1. Nb2FeB2 (space group P4/mbm): DFT-r2SCAN largest site-resolved magnetic moment 2.34 μ_B, magnetisation μ_0M 0.00 T, magnitude of the spin polarization at the Fermi level 0.00 %, energy by which FM order is favored over the best competing order -50 meV per magnetic atom